Computed values

Pnnm Zr2Se(010) on P-4m2 InGaSb2(100) [zincblende (110)]
functional: r2SCAN+rVV10
remark: this method failed a lab check: work of separation
work of separation: 1.87 J/m²

GaAs(110) covered by Hf(10-11)
functional: r2SCAN+rVV10
shortest distance across: 2.64 Å
interface dipole: -0.23 eV